Computed values

DFT-HSE06 gives an iridium-on-indium substitution (Ir$_\text{In}$) in Al$_{7}$InN$_{8}$ in Cm (alloy with an ordered atomic arrangement) a d$_{NN}$(Ir–N) at q = -1 of 2.07 Å, a displacement of Ir from the lattice site in charge state -1 of 0.18 Å, a d$_{NN}$(Ir–N) at q = -2 of 2.01 Å and a displacement of Ir from the lattice site in charge state -2 of 0.47 Å.
binary-encounter-Bethe (BEB) theory on G0W0 levels//ωB97X-D3(BJ) predicts that gaseous c-Si5H10 (name: cyclopentasilane) (remark: not checked against measurements) has a position of the maximum in the electron ionisation cross-section of 55 eV.
DFT-r2SCAN predicts that GaAs (F-43m) at a substitutional Hg doping level of 3.4×10²⁰ cm⁻³ (Ga-site dopant fraction x = 1.56%) (non-SOC calculation, ordered array of neutral impurities, host at its undoped r2SCAN lattice constants) (remark: not checked against measurements) has a doping-induced valence band edge shift (aligned at the host cores) of 0.104 eV, a spectral weight retained by the valence band edge of 85 %, a Hg contribution to the valence band maximum of 4.2 %, a change in CBM energy due to doping, with the host atom cores as reference of 0.022 eV, a Bloch character retained by the conduction band edge of 99 % and a CBM weight on Hg of 0.3 %.
DFT-r2SCAN gives an O atom (bonded to 1 In and 2 Ga; 3.26 Å from the defect) at an O vacancy with one H 2.9 Å away (charge -1; as H on metal; the missing O was bonded to 1 Ga and 3 Zn; the metals nearest to the vacant site are Zn at 1.7 Å, Ga at 1.7 Å, Zn at 1.7 Å, Zn at 2.6 Å and Zn at 2.9 Å) in amorphous mixed oxide of indium, gallium and zinc in the atomic proportions 1:3:6 (remark: such values missed their lab check; a learned potential made the glass; metals trap two of the electrons, and in HSE06 such forms are almost never as stable as charge +1) a ¹⁷O quadrupolar coupling constant C_Q of 4.97 MHz and a quadrupolar asymmetry of 0.18.